DFT results

O vacancy with 2 of its neighboring O swapped for 2 N, near the a-HfO2/a-In2O3 interface, a-In2O3 side of interface 1, d = 2.4 Å; HISS (remark: one site in one model; a metastable level in HSE06; includes a wider rearrangement of the stack; the same calculation in HSE06 missed its lab check); trap energy ET − EV for the +1/0 transition, with respect to the a-In2O3 valence band 1.92 eV